Calculated properties

Calculations on GaAl2Sb3 (P3m1) (biaxially strained by +2.4% in the (10-10) plane) with r2SCAN+D3(BJ)-ATM+SOC yield an energy relative to the unstrained structure of 11.65 meV per atom and an average in-plane normal stress (+ tensile, − compressive) of 2.613 GPa.
With GGA-PBEsol, we obtain for TlScF4 (P4/mmm) (+1% uniaxial strain along [001]) a wavenumber of the lowest-lying optical phonon at the Brillouin zone centre (negative if imaginary) of -65.78 1/cm, a mean electronic dielectric constant ε_∞ of 2.767, a mean long-wavelength refractive index of 1.663 and a birefringence (n_e − n_o) of -0.026.
Calculations on CaSrTi2O6 (P4/mmm) with mBJ (remark: doubtful) yield a hole conductivity effective mass (directional harmonic mean) of 1.356 m_0.
Calculations on In2PI (P-6m2) (at 1 GPa) with rev-vdW-DF2 yield a lattice parameter a of 4.165 Å, a c-axis lattice parameter of 18.85 Å, a density of 4.544 g/cm³, a mean nearest-neighbour (NN) spacing of 2.803 Å, a shortest I–neighbor distance in the first coordination shell of 3.119 Å and a longest center-to-vertex distance in the I coordination polyhedron of 3.119 Å.
With GGA-PBEsol, we obtain for an ultrathin sheet of bismuth sulfide (strained -2% along both in-plane axes) a wavenumber of the lowest-lying optical phonon at the Brillouin zone centre (negative if imaginary) of 36.59 1/cm.
With GGA-PBEsol, we obtain for TiBiSc2O6 (R3) (on the lattice of TiBiFe2O6) a mean nearest-neighbour (NN) spacing of 1.992 Å and a ⟨d_NN⟩ (Sc site, 6-fold coordination) of 2.064 Å.
Calculations on an ultrathin sheet of ordered W0.5Mo0.5Se2 with GGA-PBE yield an EA of 3.7 eV.
With PBE+U, we obtain for Sb2Co2Ga2O9 (Pbam) a ΔE_f of -1.8 eV/atom.
Calculations on Pt3PdSi4 (Pm) (uniaxial [100] strain of -1.5%) with PET-OMAD-S (machine-learned potential) yield an energy relative to the unstrained structure of 1.159 meV per atom and a uniaxial stress σ (positive in tension) of -1.580 GPa.
With PET-OMAD-S (machine-learned potential), we obtain for Hf3WTi2N6 (C2/m) an atomic volume of 10 Å^3/atom.
Calculations on Bi2FeAlO6 (R3) with GGA-PBE yield an atomic volume of 12 Å^3/atom.
With GGA-PBE, we obtain for La2Ti2O7 (Cmc21) (-0.75% biaxial strain in the (001) plane) a longest center-to-vertex distance in the La coordination polyhedron of 2.873 Å and a lattice strain Δd/d_0 of the (001) planes of 1.089 %.